First-principles data

Within LDA, IrNiSi2 (space group Pmn21, no. 31) is found to have a DOS near EF (about ±0.2 eV) of 0.185 states/eV per atom.